DFT results

Q: What does ωB97X-D3(BJ) give for an intermediate of the gas-phase reaction MoO2Br2 + Si(OH)3(Si(OH)3) → MoO2(Si(OH)3)Br + SiBr(OH)3 (singlet, whose only reacting bonds are the old Si-Si and the new Si-Br, off the path; second reactant: a molecular model of an oxygen vacancy, which is an Si-Si bond; surface modeled: silica)?
A: The distance between the Mo and Br atoms whose bond is broken in the reaction is 5.02 Å, the Mayer bond order of the reaction's scissile Mo–Br bond is 0.00, the length of the Si-Si bond cleaved in the reaction is 2.29 Å, the MBO(Si–Si), bond broken by the reaction is 0.88, the r_Mo–Si (bond formed during the reaction) is 3.61 Å and the MBO of the Mo–Si bond that forms in the reaction is 0.00.